When an O atom (in CO; bonded to C) of reacted CO (inserted into a surface Si-O bond) on dehydrated a-SiO2 (strained, exposed Si sites, 1.4 free OH nm⁻²) (surface coverage 0.69 nm⁻²) is calculated with r2SCAN ΔSCF on r2SCAN+rVV10 geometries (remark: not checked against measurements; one small patch, and a learned potential made the glass; the surface is metastable, as it has a lower form; other products may be lower), the ΔEB(O 1s) relative to C-bonded O in CO gas is -4.57 eV, the initial-state component of the O 1s binding energy shift with respect to O bound to C in gaseous CO is -2.05 eV and the final-state relaxation contribution to the O 1s chemical shift from oxygen bonded to carbon in the free CO molecule is -2.52 eV. We ran r2SCAN+rVV10 on polar Pca2₁ ZrO2 containing Ni on 6.25% of cation sites together with compensating O-site vacancies on 3.12% of O sites (stress-free, single Zr30Ni2O62 special quasirandom structure, lowest-barrier path found without constraints for polarization reversal in 32 formula units) (remark: not checked against measurements) and found that its energy barrier for polarization reversal is 17.2 meV per formula unit. When the tetragonal (P42/nmc) phase of ZrO2 doped with Y on 6.25% of cation sites, with 1.56% of the O sites vacant for charge compensation (0% biaxial strain relative to the polar phase's (111) plane, lowest-energy orientation for this phase, one Zr30Y2O63 SQS cell) is calculated with HSE06 on r2SCAN+rVV10 geometries (remark: not checked against measurements), the highest occupied state relative to that of the polar Pca2_1 film (anion alignment) is -0.15 eV and the CBM position referenced to the CBM of the polar Pca21 film, using anion alignment is 0.68 eV. When polar orthorhombic (Pca21) HfO2 with Lu on 18.8% of the cation sites and compensating vacancies on 4.69% of the O sites (stress-free, one quasi-random Hf26Lu6O61 cell, single domain, axis 1 the long one and 3 along the polarization as counted from fluorite) is calculated with GGA-PBEsol (remark: not checked against measurements; the polar phase is strongly distorted; a more distorted form of the stress-free polar phase is lower), the elastic modulus C11 is 322 GPa, the elastic modulus C22 is 397 GPa, the elastic modulus C33 is 388 GPa, the elastic modulus C23 is 133 GPa, the elastic modulus C13 is 103 GPa and the elastic modulus C12 is 130 GPa.